DFT results

Fe2BiGdO6(010) slab (Pmn21, No. 31) by DFT (r2SCAN) => ionisation energy 5.6 eV
RhPtNaO4(110) slab (Imma, No. 74) by DFT (r2SCAN) => ionisation energy 5.1 eV
Bi2BeCs4(0001) slab (R-3m, No. 166) by r²SCAN+rVV10 => ionisation energy 2.2 eV
Be2PoTe(110) slab (I-42d, No. 122) by DFT (r2SCAN) => ionisation energy 5.2 eV